Calculated properties

crystal & symmetry & system & functional & remark & result \\
\hline
Si2N2O & Cmc21 & Cr on Si's site, net spin 2 μB at charge 0 and 3 μB at charge -1 & HSE06 + one-dimensional multiphonon theory & from an extrapolated curve; such values missed their lab check badly, and real capture can be far faster & direct nonradiative multiphonon electron capture cross section at room temperature, initial charge state 0 1.9e-22 cm²; direct nonradiative multiphonon electron capture cross section at T = 150 K, initial charge state 0 5.4e-23 cm²; direct nonradiative multiphonon electron capture cross section at T = 450 K, initial charge state 0 1.1e-21 cm²; electron capture coefficient C$_{n}$ at room temperature by direct multiphonon capture, initial charge state 0 3.3e-15 cm³/s; thermal activation energy of σ$_{n}$ near 300 K, electron capture at q = 0 0.09 eV \\
In-Zn-O in the amorphous phase (In:Zn at. ratio 2:1) & - & Zn atom (neighbours O at 1.93, 2.04 and 2.11 Å; H at 1.70 Å; nearest metal Zn at 2.73 Å; 1.7 Å from the defect) at an O vacancy holding one H (charge +1; as H on metal; the missing O was bonded to 1 In and 2 Zn; nearest metals Zn at 1.9 Å, In at 1.9 Å, Zn at 2.4 Å, In at 3.4 Å and In at 3.5 Å) & HSE06 ΔSCF on r2SCAN geometries & not checked against measurements; a learned potential made the glass; without the cell's charged background, about 0.2 eV higher per unit of positive charge & XPS chemical shift ΔE$_{b}$ of the Zn 2p level relative to its mean in the defect-free film 0.87 eV \\
2H-AlN & - & Co replacing Al (Co$_\text{Al}$), charge 0, spin 2, about Cs symmetry, nucleus: Al with 4 N at 1.88 to 1.90 Å, 3.13 Å from the atom with the most spin, mean of 2 alike & PBEsol on HSE06 geometries & not a gapped ground state in this method & aluminum-27 nuclear quadrupole coupling eQV_zz/h 1.38 MHz; atomic spin population (Voronoi partitioning) 0.013 electrons \\
reaction Ir(MeCp)(cod)* → Ir(MeCp)* + cod* on Ir(111) precovered with 5.6 NH per nm² & - & 1.61 nm² cell, cod: 1,5-cyclooctadiene & rev-vdW-DF2 & this method missed its lab check on clean surfaces' barriers; the layer has a lower arrangement that the search missed; the search may have missed a lower arrangement of the layer; the path may rise further; only an estimate, as no saddle converged & activation energy (E$_{a}$) relative to the adsorbed reactant state 2.29 eV; apparent activation barrier, referenced to the gas-phase reactant 1.21 eV \\
corundum (Al$_{2}$O$_{3}$) & - & W interstitial (W$_\text{i}$), total magnetic moment 0 μB for q = 0 and 1 μB for q = -1 & HISS & a lower electronic state was found; one charge is never the lowest (negative U); one vibration describes it poorly; from an extrapolated curve; such barriers missed their lab check, and real ones can be far lower & classical barrier to electron trapping by the defect in charge state 0, from configuration-coordinate curves 0.70 eV; Marcus-theory energy barrier to electron capture, initial charge 0 0.27 eV; Marcus barrier for hole capture in charge state -1 1.98 eV \\
the aqueous cleavage of the Sn-O bond of Sn(OH)3-OSi(OH)3 (a cluster model of a silicate of Sn) by HF with H3O⁺ & - & 3 further explicit waters, etchant at 1 mol/L, its parts already together, a path on which the metal first binds the new group & PBE0-D3(BJ)/SMD//B3LYP-D4 & this method missed its lab check; includes the metal's uptake of water; the metal may hold too few waters; forms with a further bridge, which can be much lower, were left out & ΔG‡ for Sn-O bond cleavage via TS3 measured from the separated reactants at 25 °C -11.0 kJ/mol \\
In-Ga-Zn oxide (amorphous, 1:3:6 metal atomic ratio) & - & O atom (bonded to 2 In and 2 Zn; 2.38 Å from the defect) at an O vacancy holding two H (charge +2; as one H on metal and a hydroxyl; the missing O was bonded to 1 Ga and 3 Zn; nearest metals Ga at 1.6 Å, Zn at 2.1 Å, Zn at 2.1 Å, Zn at 2.6 Å and In at 3.4 Å) & r²SCAN & not checked against measurements; a learned potential made the glass; without the cell's charged background, about 0.2 eV higher per unit of positive charge; with the core hole its sign may differ & initial-state O 1s core-level binding energy shift relative to the O average in the defect-free film 0.36 eV; change in the atom's initial-state O 1s binding energy on introducing the defect 0.44 eV \\
N on Si's site with added H near the interface of nitrided SiO2 on Si(001) & - & 7.6 Å from interface 1 on the Si side & HISS & one site in one model; the passivant doesn't stay bonded at the defect; not checked against measurements & binding energy E$_{b}$ referenced to an isolated H atom, positive for a bound state, with the defect charge unchanged at 0 3.01 eV; energy required to remove H as a free atom with E$_{F}$ at the top of the Si valence band 2.57 eV; energy gained on binding a free hydrogen atom when the Fermi level lies at silicon mid-gap 3.01 eV; E$_{bind}$ (isolated H atom reference, E$_{F}$ = E$_{CBM}$(Si), > 0 if bound) 2.83 eV \\
2×1-reconstructed (100) face of silicon with each row consisting of identically oriented OH–Si–Si–H dimers & - & gain peak (mostly the antisymmetric deformation of CH3 bonded to N) in the infrared difference spectrum (after less before, reacting groups only, field normal to the surface, 20 cm-1 line width) of the step O-H* + Hf(NEtMe)4 → O-Hf(NEtMe)3* + HNEtMe, 1.2 nm² surface cell & r2SCAN+rVV10 & not checked against measurements; the product may have lower forms & increase in I$_{IR}$ per cell, reported as one line of the same peak amplitude 7.3 km/mol \\
cubic Y$_{2}$O$_{3}$ & - & Hf-H pair (Hf$_\text{Y}$–H$_\text{i}$), S = 1/2 center of charge -1 and roughly C1 symmetry, on the Y site coordinated by 6 O at 2.28 Å on average & HSE06 & - & net unpaired spin on all hydrogen atoms combined 0.00 electrons; net unpaired spin on all hafnium atoms combined 0.00 electrons; net unpaired spin on all oxygen atoms combined 0.38 electrons; net unpaired spin on all yttrium atoms combined 0.61 electrons \\
amorphous Ga-Zn oxide (Ga:Zn = 1:2) & - & Ga atom (bonded to 4 O; 3.88 Å from the defect) at interstitial H (charge -1; as a hydroxyl; nearest metals Ga at 2.3 Å, Ga at 2.5 Å, Ga at 2.5 Å, Zn at 3.0 Å and Zn at 3.5 Å) & r²SCAN & not checked against measurements; a learned potential made the glass; metals trap two of the electrons, and in HSE06 such forms are almost never as stable as charge +1; without the cell's charged background, about 0.2 eV higher per unit of positive charge; with the core hole its sign may differ & initial-state Ga 1s core-level binding energy shift relative to the Ga average in the defect-free film 0.34 eV; change in the atom's initial-state Ga 1s binding energy on introducing the defect 0.25 eV \\
beta-Si$_{3}$N$_{4}$ & P6$_{3}$/m, hexagonal & Ge-H pair (Ge$_\text{Si}$–H$_\text{i}$), total magnetic moment 1 μB for q = -2 and 0 μB for q = -3, metastable configuration at q = -3 & r²SCAN & it has rearranged away from the named sites; one charge is never the lowest (negative U); the pair isn't bound at some charges; one charge would lose its carrier to a band; such values missed their lab check & full width at half maximum of the emission band at 0 K for hole capture at charge -3 0.59 eV \\
TiSi & Pnma & free-standing 1.36 nm diameter [010] nanowire, 36 atoms per repeat, as Ti18Si18, 300 K, current along the wire & PBEsol on rescaled r2SCAN geometries & not checked against measurements; functionals differ widely on its moments & conductance in the ballistic limit 4.02 G₀; ballistic Landauer conductance per cross-sectional area G/A 0.215 ×10¹⁵ S/m²; ratio of ballistic conductance per cross-sectional area to that of the bulk 0.818; CRTA conductivity divided by the bulk value at identical τ 0.281; majority-spin fraction of the ballistic conductance 53 % \\
gaseous CuCl(py) & - & name: chloro(pyridine)copper & binary-encounter-Bethe (BEB) theory on G0W0 levels//ωB97X-D3(BJ) & not checked against measurements & total ionization cross section at an incident electron energy of 10 eV 0.321 Å²; total ionization cross section at an incident electron energy of 12 eV 1.23 Å²; total ionization cross section at an incident electron energy of 15 eV 3.07 Å²; total ionization cross section at an incident electron energy of 20 eV 6.53 Å²; total ionization cross section at an incident electron energy of 30 eV 12.2 Å²; total ionization cross section at an incident electron energy of 50 eV 17.5 Å² \\
a-HfO$_{2}$/a-InGa$_{3}$Zn$_{2}$O$_{8}$ stack & - & In atom (bonded to 5 O at 2.06 to 2.32 Å and 1 N at 2.30 Å; bonded to the added N; 2.0 Å into the amorphous InGa3Zn2O8 from the interface) at an O vacancy with added N (charge +3; spin moment 2 μB; 0.1 Å into the amorphous HfO2 from the interface) in a stack & HSE06 ΔSCF & atoms' shifts narrowly missed their lab check; one small model of the interface; the mean of any spin-split line; includes a wider rearrangement of the stack; atoms move off their sites & ΔE$_{B}$(In 3d) referenced to the average line position inside the a-InGa$_{3}$Zn$_{2}$O$_{8}$ layer without the defect 0.61 eV \\
orthorhombic molybdenum nitride (MoN) & Pnma, orthorhombic & solute Ge atoms, rich limits from the elemental reference phases or the onset of spontaneous vacancy formation, neglecting secondary compound phases & PBEsol on r2SCAN geometries & the same calculation in r2SCAN missed its lab check; the perfect host can distort, which makes this less sure; this route is in doubt & equilibrium activation energy for diffusion by the Mo vacancy mechanism, relative to its most stable site (Mo-rich limit) 3.33 eV; Q (V_Mo mechanism, equilibrium, N-rich, from the most stable site) 2.26 eV \\
clean anatase TiO$_{2}$(101) surface & - & surface O atom (bonded to 2 Ti, and to Si of the adsorbate; 0.3 Å above the adsorbate-free surface's top heavy atom) beside reacted SiCl4 (split into Cl3Si (on O and Ti) and Cl (on Ti)), adsorption density 0.86 nm⁻² & PBEsol ΔSCF on r2SCAN+rVV10 geometries & its lab check passed, but had no case like this; other products may be lower & BE(O 1s) relative to E$_{vac}$ of the surface prior to adsorption (single-line experimental calibration) 536.87 eV; ΔE$_{B}$(O 1s) relative to the substrate line 1.20 eV \\
cubic tantalum carbide (TaC) & Fm-3m, cubic & Rh replacing C (Rh$_\text{C}$) & PBEsol on r2SCAN geometries & not checked against measurements & Rh impurity formation energy, referenced to bulk Rh and diamond 4.09 eV \\
Mn interstitial in carbon-doped oxide (SiCOH) with CH3:Si = 2:3 & - & charge state 0, averaged over the lowest-energy site in each cell & DD-PBE0 on r2SCAN geometries & not checked against measurements; the glass is a bond-switching model & E$_{sol}$ vs. isolated Mn atom -0.45 eV \\
single Ir adatom on graphene under 3% of biaxial tension & - & - & transition-state theory on r2SCAN+rVV10 & this method missed its lab check on barriers; only a scale, as the barrier is under 3 kT & per-path rate constant for hopping in the lowest-barrier direction at 25 °C 1.2e+11 s⁻¹; per-path rate constant for hopping in the lowest-barrier direction at 100 °C 1.8e+11 s⁻¹; per-path rate constant for hopping in the lowest-barrier direction at 250 °C 3e+11 s⁻¹; per-path rate constant for hopping in the lowest-barrier direction at 400 °C 4e+11 s⁻¹ \\
amorphous phase of Zn$_{2}$SiO$_{4}$ & - & reaction Si-O + NH3 → Si-NH2 + H-O of one molecule with one Si-O bond, at one typical 1.61 Å bond of the attacked SiO4 unit, leaving O shared by 1 Si and 2 Zn, its other bonds at 108° and 143° to this one & r2SCAN+rVV10 & a learned potential made the glass; other bonds change too & zero-point energy correction to the pre-reaction complex energy (relative to the free gas and the empty glass) 0.17 eV \\
V_O with added N near the a-HfO$_{2}$/a-In$_{2}$O$_{3}$ interface & - & 1.0 Å from interface 1 on the amorphous HfO$_{2}$ side & r²SCAN & one site in one model; shallow levels aren't counted; the defect moves or rebonds away from this site; includes a wider rearrangement of the stack; a more oxidized form may be more stable & stable charge state at the a-In$_{2}$O$_{3}$ VBM 5 e \\
hexagonal Ru & P6$_{3}$/mmc, hexagonal & cleavage along a (0001) plane doped with V at Ru sites, Γ_V = 3.95 nm⁻² (1 per 4 primitive 2D cells), cell charge q = 0, cleaved between atomic planes spaced by 2.13 Å & r²SCAN & not checked against measurements; r2SCAN probably overstates the clean faces' magnetism & relaxed cleavage energy (sum over both faces) 5.78 J/m2 \\
2×1-reconstructed (100) face of germanium with each row consisting of identically oriented OH–Ge–Ge–H dimers & - & band of the Hf-Cl stretch of Cl bonded to Hf (the lower in wavenumber of 2 such; one mode per cell) at the reacting site after the step O-H* + HfCl4 → O-HfCl3* + HCl, 1.3 nm² surface cell & GGA-PBEsol & not checked against measurements; the product may have lower forms & per-cell infrared absorption intensity for light polarized normal to the surface 1.0 km/mol \\
α-quartz SiO2(0001) with 9.7 geminal silanols per nm², then modified (OH replaced by Cl: 9.7 per nm²) & - & recoil ejection of SiCl3 from the surface, kick along the outward normal to the group SiCl3 as a whole, which has 1 Si-O bond to the surface and whose Si lies 1.94 Å below the highest atom, 1.44 nm² cell at 0 K & r2SCAN+rVV10 on r2SCAN geometries & not checked against measurements & unrelaxed removal energy of neutral SiCl$_{3}$ (all atoms fixed) 5.96 eV \\
the gas-phase reaction TiF(OMe)3 → Ti(OMe)3 + F & - & - & a collision-limit estimate on r2SCAN-D4//PBE0-D3(BJ) & not checked against measurements & upper-limit estimate of log10(k$_{∞}$ / s⁻¹) at T = 200 °C -46.8; upper-limit estimate of log10(k$_{∞}$ / s⁻¹) at T = 300 °C -35.5; upper-limit estimate of log10(k$_{∞}$ / s⁻¹) at T = 400 °C -27.5 \\
aqueous cleavage of the Si-H bond of Si(OH)-H on an edge of a ten-atom cage cut from silicon and capped with H, as on a (100) face (a cluster model of silicon) by OH⁻ with N(CH3)4⁺ & - & 3 additional explicit water molecules, 1 M preassociated etchant, associative pathway & PBE0-D3(BJ)/SMD//B3LYP-D4 & this method missed its lab check & Gibbs free energy barrier at 25 °C (largest rise from the reactants or any preceding minimum) 56.6 kJ/mol; log10(k$_{Eyring}$/s⁻¹) per bond at 25 °C with 1 mol/L pre-associated etchant 2.9 \\
the reaction CH3CH2CH2* → CH3CH2CH* + H* on Rh(100) & - & - & rev-vdW-DF2 & not checked against measurements & ΔE$_{rxn}$ (species adsorbed separately) -0.34 eV \\
In-Zn-O in the amorphous phase (In:Zn at. ratio 5:1) & - & In atom (neighbours O at 2.10, 2.11, 2.16, 2.25 and 2.31 Å; H at 2.02 Å; nearest metal In at 3.23 Å; 2.02 Å from the defect) at an O vacancy holding one H (charge +1; as H on metal; the missing O was bonded to 4 In; nearest metals In at 2.1 Å, In at 2.2 Å, In at 2.2 Å, In at 2.4 Å and In at 3.8 Å) & LAK ΔSCF on r2SCAN geometries & not checked against measurements; a learned potential made the glass; includes a lasting rearrangement of the glass; without the cell's charged background, about 0.2 eV higher per unit of positive charge & XPS chemical shift ΔE$_{b}$ of the In 3d level relative to its mean in the defect-free film -0.01 eV \\
RuTi & Pm-3m & Zn on Ru's site & r²SCAN & not checked against measurements & dissolution energy of Zn with elemental bulk Zn and Ru as reference states 1.48 eV \\
Si$_{2}$H$_{6}$* → 2 SiH$_{3}$* reaction on the mixed cobalt/silicon-terminated CoSi(100) carrying 4.3 PF$_{3}$ nm⁻² & - & supercell area of 1.17 nm² & optB88-vdW//rev-vdW-DF2 & the same calculation in rev-vdW-DF2 missed its lab check on clean surfaces' barriers; the barrier may be too high, as the path starts above the reactants' lowest state; a lower path, on which other bonds change too, may exist & activation energy (E$_{a}$) relative to the adsorbed reactant state 2.05 eV; E$_{TS}$ − E(separately adsorbed products) 2.52 eV; apparent activation barrier, referenced to the gas-phase reactant 0.88 eV; transition-state destabilisation relative to the clean surface, both energies referenced to the gas (positive = less stable) 2.44 eV \\
an O vacancy with added 2 F near the interface of amorphous HfO2 on amorphous SiO2 & - & 5.5 Å into the amorphous SiO2 from interface 1 & r²SCAN & one site in one model; not checked against measurements & E$_{b}$ relative to 2 free F atoms (positive if bound), at fixed charge q = 0 9.73 eV; total detachment energy of 2 F to free atoms, Fermi level at the valence band edge of amorphous HfO$_{2}$ 8.48 eV; total binding energy with respect to 2 isolated F atoms (positive = stable), Fermi level at the middle of the a-HfO$_{2}$ band gap 9.73 eV; binding energy against dissociation into 2 free F atoms (positive = bound), at E$_{F}$ = E$_{C}$ of amorphous HfO$_{2}$ 9.73 eV \\